PBE gives ZnSiN2 [P3m1] (+1.2% biaxial strain in the (0001) plane) a lattice constant a of 3.109 Å, a lattice constant c of 5.245 Å, a density of 4.593 g/cm³, a mean distance to the nearest neighbour of 1.800 Å, a shortest distance from Zn to its first shell of neighbours of 1.967 Å and a longest distance from Zn to its first shell of neighbours of 2.129 Å.
rVV10 gives VCl3 [R-3] (+1.5% biaxial strain in the (0001) plane) (remark: not the ground state) a lattice constant a of 6.105 Å, a lattice constant c of 17.04 Å, a density of 2.849 g/cm³, a mean distance to the nearest neighbour of 2.400 Å, a shortest distance from Cl to its first shell of neighbours of 2.400 Å and a longest distance from Cl to its first shell of neighbours of 2.403 Å. When unstrained VCl3 (FeCl3 type, R-3) is measured, a = 6.045 Å (X-ray powder diffraction). When unstrained VCl3 (R-3) is measured, the density is 2.82 g/cm³ (293 K, pyknometry).
PBE predicts that ordered Mg0.25Zn0.5Hg0.25Se [Pmm2] (+1% equibiaxial strain in (001)) has a lattice constant a of 4.222 Å, a lattice constant b of 8.415 Å, a lattice constant c of 5.914 Å, a density of 5.306 g/cm³, a mean distance to the nearest neighbour of 2.542 Å and a shortest distance from Mg to its first shell of neighbours of 2.592 Å.
PBE gives AlN (+2% equibiaxial strain in (0001)) a lattice constant a of 3.195 Å, a lattice constant c of 4.967 Å, a density of 3.101 g/cm³, a mean distance to the nearest neighbour of 1.921 Å, a shortest distance from N to its first shell of neighbours of 1.921 Å and a longest distance from N to its first shell of neighbours of 1.928 Å. In experiments on unstrained AlN (cph, P63mc), a = 3.11, c = 4.965 Å. In experiments on unstrained AlN (hexagonal, P63mc), the density is 3.26 g/cm³ (theoretical).
PBE predicts that PtNi3Ge4 [Pm] has a lattice constant a of 5.471 Å, a lattice constant b of 3.560 Å, a lattice constant c of 5.977 Å, a density of 9.437 g/cm³, a mean distance to the nearest neighbour of 2.395 Å and a β of the conventional cell of 90.13 °.
PBE+D3(BJ) predicts that SnPt2S6 [P-3m1] (-1% equibiaxial strain in (0001)) has a lattice constant a of 3.565 Å, a lattice constant c of 15.55 Å, a density of 6.803 g/cm³, a mean distance to the nearest neighbour of 2.444 Å, a shortest distance from Sn to its first shell of neighbours of 2.555 Å and a longest distance from Sn to its first shell of neighbours of 2.555 Å.
PBEsol gives SrCuOS [Cmcm] a lattice constant a of 4.017 Å, a lattice constant b of 17.60 Å, a lattice constant c of 4.158 Å, a density of 4.501 g/cm³ and a mean distance to the nearest neighbour of 2.136 Å.
PBE+U gives RbVO2F2 [Pnma] a lattice constant a of 8.348 Å, a lattice constant b of 6.767 Å and a lattice constant c of 8.441 Å.